DFT results

[SevenNet-0 (machine-learned potential)] MoGeSi (I4mm) (remark: without LO-TO splitting): top optical phonon = 295 cm⁻¹